According to LAK on r2SCAN geometries, an O atom (bonded to 2 In and 2 Zn; 3.94 Å from the defect) at an O vacancy (charge +2; the missing O was bonded to 1 In, 1 Ga and 1 Zn; nearest metals Ga at 2.1 Å, In at 2.4 Å, Zn at 2.4 Å, Zn at 2.8 Å and In at 3.2 Å) in a-InGaZnO4 at a low density of 5.24 g/cm³ (remark: such values missed their lab check; a learned potential made the glass; the sign means little, as η is near 1) has a ¹⁷O quadrupolar coupling constant C_Q of 2.26 MHz.